Formula, Space group, System, Theory, Remark, Result
Sn2AgLi3O6, P21, -, PBEsol, -, volume 13.5 Å³ per atom
AlAg2AsS4, P1, -, PBEsol, -, static dielectric constant 16.2
L10 AuCu, P4/mmm, -, HSE06, -, lowest optical phonon at the zone centre (negative if imaginary) 128.5 cm⁻¹
BaMgAsCl, P4/nmm, -, PET-MAD-S 1.6 (machine-learned potential), -, lowest optical phonon at the zone centre (negative if imaginary) 49.71 cm⁻¹
ordered Hf1.5Ti0.5Rh, P4/mmm, -, HSE06, -, density of states within about 0.2 eV of the Fermi level 0.691 states/eV per atom
CuAuBa2, Fm-3m, -, r2SCAN, -, resistivity at 300 K 29.1 μΩ cm
NbAlSr2O6, I4/m, under uniaxial strain of +1.2% in the [110] direction, BEEF-vdW, doubtful, "energy relative to the unstrained cell 1.045 meV/atom; uniaxial stress, positive in tension 2.428 GPa"
GaAlB2P4, Pm, -, HSE06, -, lattice constant a 6.091 Å; lattice constant b 3.521 Å; lattice constant c 6.253 Å; density 3.171 g/cm³; mean distance to the nearest neighbour 2.076 Å; β of the conventional cell 108.9 °